Formula; Space group; Method; Result
rhombohedral MgNb3Fe8; No. 160; r²SCAN; "average partial charge on magnesium by Bader partitioning 1.57 e; average partial charge on niobium by Bader partitioning 0.81 e; average partial charge on iron by Bader partitioning -0.50 e"
rhombohedral Mg2ZnWO6; No. 146; r²SCAN; "average partial charge on magnesium by Bader partitioning 1.77 e; average partial charge on zinc by Bader partitioning 1.33 e; average partial charge on tungsten by Bader partitioning 3.16 e; average partial charge on oxygen by Bader partitioning -1.34 e"
orthorhombic Fr2SiAs2; No. 72; r2SCAN+rVV10; "average partial charge on francium by Bader partitioning 0.74 e; average partial charge on silicon by Bader partitioning 1.03 e; average partial charge on arsenic by Bader partitioning -1.25 e"
trigonal CaGaIrO6; No. 163; r²SCAN; "average partial charge on calcium by Bader partitioning 1.67 e; average partial charge on gallium by Bader partitioning 2.01 e; average partial charge on iridium by Bader partitioning 2.43 e; average partial charge on oxygen by Bader partitioning -1.02 e"
Ba2(ClO2)4·7H2O; C2/c; r2SCAN+rVV10; "average partial charge on barium by Bader partitioning 1.70 e; average partial charge on hydrogen by Bader partitioning 0.63 e; average partial charge on chlorine by Bader partitioning 0.96 e; average partial charge on oxygen by Bader partitioning -1.07 e"
Ca2Rh2Zn3Ga; Cm; r²SCAN; "average partial charge on calcium by Bader partitioning 1.38 e; average partial charge on rhodium by Bader partitioning -1.11 e; average partial charge on zinc by Bader partitioning -0.15 e; average partial charge on gallium by Bader partitioning -0.08 e"
tetragonal Ti2Ru5GaB2; No. 127; r²SCAN; "average partial charge on titanium by Bader partitioning 1.54 e; average partial charge on ruthenium by Bader partitioning -0.57 e; average partial charge on gallium by Bader partitioning 0.32 e; average partial charge on boron by Bader partitioning -0.27 e"
monoclinic Li2HgGeF8; No. 12; r²SCAN; "average partial charge on lithium by Bader partitioning 0.93 e; average partial charge on mercury by Bader partitioning 1.32 e; average partial charge on germanium by Bader partitioning 2.81 e; average partial charge on fluorine by Bader partitioning -0.75 e"
monoclinic Ta6Nb3Zn; No. 11; r²SCAN; "average partial charge on tantalum by Bader partitioning 0.05 e; average partial charge on niobium by Bader partitioning 0.13 e; average partial charge on zinc by Bader partitioning -0.70 e"
CaAu6Zn2; P6/mmm; r²SCAN; "average partial charge on calcium by Bader partitioning 1.48 e; average partial charge on gold by Bader partitioning -0.45 e; average partial charge on zinc by Bader partitioning 0.63 e"
triclinic Cr4Rh7Pt; No. 2; r²SCAN; "average partial charge on chromium by Bader partitioning 0.86 e; average partial charge on rhodium by Bader partitioning -0.41 e; average partial charge on platinum by Bader partitioning -0.54 e"
trigonal NaTlHfF6; No. 163; r²SCAN; "average partial charge on sodium by Bader partitioning 0.91 e; average partial charge on thallium by Bader partitioning 0.93 e; average partial charge on hafnium by Bader partitioning 2.89 e; average partial charge on fluorine by Bader partitioning -0.79 e"
BaYAuSe3; Pnma; r2SCAN+rVV10; "average partial charge on barium by Bader partitioning 1.45 e; average partial charge on yttrium by Bader partitioning 1.95 e; average partial charge on gold by Bader partitioning -0.16 e; average partial charge on selenium by Bader partitioning -1.08 e"
Y4Al2S; C2/m; r²SCAN; "average partial charge on yttrium by Bader partitioning 1.33 e; average partial charge on aluminum by Bader partitioning -1.78 e; average partial charge on sulfur by Bader partitioning -1.77 e"
YPd3Sn2; P63/mmc; r²SCAN; "average partial charge on yttrium by Bader partitioning 1.78 e; average partial charge on palladium by Bader partitioning -0.81 e; average partial charge on tin by Bader partitioning 0.32 e"
Mg2ScO2(BO3); Pbam; r²SCAN; "average partial charge on magnesium by Bader partitioning 1.76 e; average partial charge on scandium by Bader partitioning 2.08 e; average partial charge on boron by Bader partitioning 2.41 e; average partial charge on oxygen by Bader partitioning -1.60 e"